{"formula": "Sr2Rh3IrSb4", "sg": "P-4m2", "xc": "DFT-r2SCAN", "electronic density of states at the Fermi level N(EF) [per eV per atom]": 0.46}
{"formula": "tetragonal Ni2CoZr", "sg": "P4/mmm", "xc": "DFT-r2SCAN", "electronic density of states at the Fermi level N(EF) [per eV per atom]": 0.58}
{"formula": "ZrAu5Zn4", "sg": "P4/mmm", "xc": "DFT-r2SCAN", "electronic density of states at the Fermi level N(EF) [per eV per atom]": 0.30}
{"formula": "rhombohedral AlIn3", "sg": "R-3m", "xc": "DFT-r2SCAN", "electronic density of states at the Fermi level N(EF) [per eV per atom]": 0.45}
{"formula": "hexagonal Hf4SbAs2P", "sg": "P-6m2", "xc": "DFT-r2SCAN", "electronic density of states at the Fermi level N(EF) [per eV per atom]": 0.24}
{"formula": "monoclinic ZnMg3La6", "sg": "P2_1/m", "xc": "DFT-r2SCAN", "electronic density of states at the Fermi level N(EF) [per eV per atom]": 1.00}
{"formula": "tetragonal Ru2Sr2GeSi", "sg": "P4mm", "xc": "DFT-r2SCAN", "electronic density of states at the Fermi level N(EF) [per eV per atom]": 0.26}
{"formula": "orthorhombic SnGaInAg", "sg": "Pmm2", "xc": "DFT-r2SCAN", "electronic density of states at the Fermi level N(EF) [per eV per atom]": 0.34}
{"formula": "tetragonal Pd2YbAs2", "sg": "I4/mmm", "xc": "DFT-r2SCAN", "electronic density of states at the Fermi level N(EF) [per eV per atom]": 0.48}
{"formula": "tetragonal Sn3AlPt12", "sg": "P4/mmm", "xc": "DFT-r2SCAN", "electronic density of states at the Fermi level N(EF) [per eV per atom]": 0.34}
{"formula": "tetragonal Y2GeSe", "sg": "I4_1/amd", "xc": "r2SCAN+rVV10", "electronic density of states at the Fermi level N(EF) [per eV per atom]": 0.12}
{"formula": "Ti3Ni7As4", "sg": "C2/m", "xc": "DFT-r2SCAN", "electronic density of states at the Fermi level N(EF) [per eV per atom]": 0.57}
{"formula": "tetragonal Cu2EuGe2", "sg": "I4/mmm", "xc": "DFT-r2SCAN", "electronic density of states at the Fermi level N(EF) [per eV per atom]": 0.50}
{"formula": "monoclinic Al3Pt2MgLa2", "sg": "Cm", "xc": "DFT-r2SCAN", "electronic density of states at the Fermi level N(EF) [per eV per atom]": 0.79}
{"formula": "cubic NiTi3", "sg": "Pm-3n", "xc": "DFT-r2SCAN", "electronic density of states at the Fermi level N(EF) [per eV per atom]": 0.88}
{"formula": "monoclinic AsP", "sg": "C2/m", "xc": "r2SCAN+rVV10", "electronic density of states at the Fermi level N(EF) [per eV per atom]": 0.057}
{"formula": "orthorhombic CuLaGe3", "sg": "Cmmm", "xc": "DFT-r2SCAN", "electronic density of states at the Fermi level N(EF) [per eV per atom]": 0.30}
{"formula": "MgNbCo2", "sg": "Fm-3m", "xc": "DFT-r2SCAN", "electronic density of states at the Fermi level N(EF) [per eV per atom]": 0.35}
{"formula": "monoclinic Ga2IrSr8", "sg": "C2/m", "xc": "DFT-r2SCAN", "electronic density of states at the Fermi level N(EF) [per eV per atom]": 0.87}
{"formula": "Pt5Ga2", "sg": "Pnma", "xc": "DFT-r2SCAN", "electronic density of states at the Fermi level N(EF) [per eV per atom]": 0.43}
{"formula": "tetragonal CuPd6V", "sg": "P4/mmm", "xc": "DFT-r2SCAN", "electronic density of states at the Fermi level N(EF) [per eV per atom]": 0.92}
{"formula": "Mn2Co2NiIrAl2", "sg": "P-4m2", "xc": "DFT-r2SCAN", "electronic density of states at the Fermi level N(EF) [per eV per atom]": 0.28}
{"formula": "orthorhombic ZnSc2B6", "sg": "Pbam", "xc": "DFT-r2SCAN", "electronic density of states at the Fermi level N(EF) [per eV per atom]": 0.19}
{"formula": "Ba2SrYO4", "sg": "P2/m", "xc": "DFT-r2SCAN", "electronic density of states at the Fermi level N(EF) [per eV per atom]": 0.22}
{"formula": "hexagonal Sn2MnZr3Hf3", "sg": "P-62m", "xc": "DFT-r2SCAN", "electronic density of states at the Fermi level N(EF) [per eV per atom]": 0.80}
{"formula": "tetragonal FeCrYSi2", "sg": "I-4m2", "xc": "DFT-r2SCAN", "electronic density of states at the Fermi level N(EF) [per eV per atom]": 0.39}
{"formula": "GdIn", "sg": "Pmmm", "xc": "DFT-r2SCAN", "electronic density of states at the Fermi level N(EF) [per eV per atom]": 0.56}
{"formula": "monoclinic Au6AgCu2", "sg": "C2/m", "xc": "DFT-r2SCAN", "electronic density of states at the Fermi level N(EF) [per eV per atom]": 0.27}
{"formula": "Ti2Ta4Ge3C3", "sg": "C2/c", "xc": "DFT-r2SCAN", "electronic density of states at the Fermi level N(EF) [per eV per atom]": 0.51}
{"formula": "cubic PdRhHfSc", "sg": "F-43m", "xc": "DFT-r2SCAN", "electronic density of states at the Fermi level N(EF) [per eV per atom]": 0.71}
{"formula": "orthorhombic Rh5FeHf6", "sg": "Cmmm", "xc": "DFT-r2SCAN", "electronic density of states at the Fermi level N(EF) [per eV per atom]": 0.69}
{"formula": "monoclinic La4B4Br5", "sg": "C2/m", "xc": "r2SCAN+rVV10", "electronic density of states at the Fermi level N(EF) [per eV per atom]": 0.053}